crystal; space group; case; observed; functional; remark; ΔH_f [eV/atom]
cesium silver antimony chloride double perovskite; -; -; -; r²SCAN; -; -1.51
Ru6MoSi6; P6/mmm; -; -; PBEsol; doubtful: it includes the strain energy of another functional's geometry; -0.27
cubic cesium manganese trifluoride; -; -; -; SCAN; doubtful: it includes the strain energy of another functional's geometry; -2.99
K4ZnPAs; R3m, no. 160; -; -; PBE; -; -0.44
IrCu5Al6; Pmmm; -; -; PBE; -; -0.32
LiBaP; P-62m; -; -; PBE+D3(BJ); -; -0.99
Hf2Ta3V2C7; R3m, no. 160; -; -; SCAN; doubtful: it includes the strain energy of another functional's geometry; -0.72
ordered MgS0.6Se0.4; I-4m2, no. 119; -; -; revTPSS; doubtful: it includes the strain energy of another functional's geometry; -1.41
Ga4Al3As6Bi; I-4m2, no. 119; -; -; MACE-MPA-0 (machine-learned potential); -; -0.31
TaVSe5; Pm, no. 6; -; -; PBE; doubtful: it includes the strain energy of another functional's geometry; -0.41
HfSSe; P3m1, no. 156; -; -; PBE+D3(BJ); -; -1.52
ordered Ga0.6Al0.4As0.4Sb0.6; Cm, no. 8; -; -; PET-OMat-S (machine-learned potential); -; -0.23
B2NP; P3m1; -; -; PBE+D3(BJ); -; 0.00
Ag2SnWS6; R3, no. 146; -; -; MACE-MPA-0 (machine-learned potential); -; -0.17
ZrZnSi; P-62m, no. 189; -; -; PBE; doubtful: it includes the strain energy of another functional's geometry; -0.52
pyrochlore cadmium pyrotantalate; -; -; -; PBEsol; -; -2.29
Ga3Ni3P4Cl4; Imm2, no. 44; -; -; PBE; -; -0.40
NbN (niobium mononitride); P6_3mc, no. 186; -; NbN (phase not stated): formation enthalpy = -235.1 kJ/mol (298 K); PET-OMat-S (machine-learned potential); -; -0.72
Mg2SeSO2; R3m; -; -; PBEsol; -; -1.21
ordered Ta0.5Nb0.5OSe; -; atomically thin sheet; -; PBEsol; -; -1.56
Sr2NbGaO6; Fm-3m, no. 225; -; -; MACE-MPA-0 (machine-learned potential); -; -2.80
Hf4ZrCN4; R3m, no. 160; -; -; r²SCAN; doubtful: it includes the strain energy of another functional's geometry; -1.85
Tb4NiZn; F-43m; -; -; PBE; -; -0.27
RuCo2NiSi8; R3m, no. 160; -; -; LDA; doubtful: it includes the strain energy of another functional's geometry; -0.50
Zr8CN7; C2/m, no. 12; -; -; r²SCAN; doubtful: it includes the strain energy of another functional's geometry; -1.85
LuYTa2O8; P2, no. 3; -; -; SevenNet-l3i5 (machine-learned potential); -; -3.27
PdNiSi2; P2_1/m, no. 11; -; -; PBE; -; -0.50
Ta3Mo3Co7; R3m, no. 160; -; -; r²SCAN; -; -0.04
MgCd2O3; P3m1, no. 156; -; -; PBEsol; -; -1.51
TaWS4; -; sheet; -; PBE; -; -0.92
B3 aluminium phosphide; -; -; formation enthalpy = -164.4 kJ/mol (zincblende, 298.15 K); PBE+D3; -; -0.67
PbSb2O6 (lead metaantimonate); R3, no. 146; -; -; PBE+D3(BJ); -; -1.24